[r2SCAN] CaSn (Cmcm): average volume per atom = 30.4 Å³/atom